When a Li-on-Ga substitution paired with a Be-on-Ga substitution (LiGa–BeGa) in monoclinic gallium oxide (charge 0, spin 1/2, on the Ga site with 4 O at a mean 1.84 Å and the Ga site with 4 O at a mean 1.84 Å, about C1 symmetry, nucleus: Ga with 6 O at 1.94 to 2.08 Å, 1.96 Å from the atom with the most spin) is calculated with r2SCAN on HSE06 geometries, the ⁶⁹Ga nuclear quadrupole coupling eQV_zz/h is 11.2 MHz and the Voronoi atomic spin population ρ is -0.005 electrons.
When a F-on-N substitution paired with an Al-on-Ga substitution (FN–AlGa) in gallium nitride (charge +1, spin 1/2, about Cs symmetry, nucleus: Ga with 3 N at 1.94 Å, with the most spin) is calculated with DD-PBE0 on HSE06 geometries (remark: this charge is never the stable one), the ⁶⁹Ga nuclear quadrupole coupling eQV_zz/h is 37.4 MHz and the Voronoi atomic spin population ρ is 0.323 electrons.